DFT results

adsorbed TiBr₄ on clean CoSi₂(111) with a Si–Co–Si triple layer as the outermost layer, coverage 0.91 per nm², intact by vdW-DF2 (remark: partly dissociated, with a bond stretched by over 18%; at best metastable, as a reacted form is lower in r2SCAN+rVV10) → shortest bond from adsorbate Ti to surface Co 2.50 Å